First-principles data

## gate stack of TaC, 1.8 nm of HfO2 and 0.7 nm of interfacial SiO2 with 1 titanium atom(s) incorporated in the cap plane and 3 nitrogen atom(s) in the oxygen plane
VASP (PBE) results
gate voltage at threshold: 0.439 V
base-10 logarithm of the gate leakage current density: -4.58 A/cm²
effective work function: 4.64 eV

## SiO2(0.5 nm)/HfO2(2.4 nm)/TiN heterostructure having 1 Al and 2 Zr in its capping plane, 3 atom(s) missing from its oxygen plane, 4 missing from its contact plane and 3 O incorporated in its second plane
drift-diffusion with the PBEsol/HSE06 barrier results
gate voltage at threshold: -0.325 V
channel carrier density n_s: 18.0 10¹²/cm²

## TiC/HfO2 (1.8 nm)/SiO2 (0.7 nm) with 3 C in the oxygen plane and 4 Ta in the contact plane
Our DFT code (PBE) results
gate voltage at threshold: 0.205 V
base-10 logarithm of the gate leakage current density: -3.47 A/cm²
channel carrier density n_s: 7.59 10¹²/cm²
effective work function: 4.41 eV
work of separation (WoS): 8.01 J/m^2

## HfN on 2.6 nm HfO2 and 0.4 nm SiO2, oxygen plane with 2 N
Our DFT code (r²SCAN) results
gate voltage at threshold: -0.186 V
base-10 logarithm of the gate leakage current density: -3.46 A/cm²
channel carrier density n_s: 16.3 10¹²/cm²
effective work function: 4.01 eV

## WC electrode on a HfO2/SiO2 bilayer (2.8 nm/0.4 nm) with an oxygen plane containing 1 nitrogen and a contact plane containing 2 molybdenum and 2 platinum
Our DFT code (LDA) results
gate voltage at threshold: 0.505 V
base-10 logarithm of the gate leakage current density: -7.93 A/cm²
channel carrier density n_s: 2.99 10¹²/cm²
effective work function: 4.71 eV
work of separation (WoS): 3.83 J/m^2